{"formula": "baddeleyite-type HfO₂", "case": "carbon-for-oxygen substitution paired with a lutetium-for-hafnium substitution (C_O–Lu_Hf), charge +3, on the O site with 3 Hf at 2.04 to 2.14 Å, atom: Lu with 6 O at 2.11 to 2.29 Å, part of the defect", "xc": "PBEsol ΔSCF on r2SCAN geometries", "remark": "such values missed their lab check, which had only other elements", "core-level Lu 4d binding-energy shift (relative to Lu on Hf's site at charge -1) [eV]": 1.06}